Simulation summary

## gaseous CoCl2(NCMe), name: (acetonitrile)dichlorocobalt
G0W0@ωB97X-D3(BJ)//ωB97X-D3(BJ) results
remark: not checked against measurements
BE of occupied level 7 (levels counted from the highest, degeneracies grouped): 11.3 eV
BE of occupied level 8 (levels counted from the highest, degeneracies grouped): 11.4 eV
BE of occupied level 9 (levels counted from the highest, degeneracies grouped): 11.5 eV
BE of occupied level 10 (levels counted from the highest, degeneracies grouped): 11.7 eV
BE of occupied level 11 (levels counted from the highest, degeneracies grouped): 12.6 eV
BE of occupied level 12 (levels counted from the highest, degeneracies grouped): 12.8 eV

## Al₃Ta in I4/mmm, D022 structure, under a constant hydrostatic pressure of 8 GPa, in tension along [001], other stresses relaxed, stress and strain counted from the hydrostatic state
RPBE results
true tensile stress at 1% strain: 2.86 GPa
true tensile stress at 2.5% strain: 7.00 GPa
true tensile stress at 5% strain: 13.4 GPa
true tensile stress at 7.5% strain: 19.0 GPa
true tensile stress at 10% strain: 23.8 GPa
true tensile stress at 12.5% strain: 27.8 GPa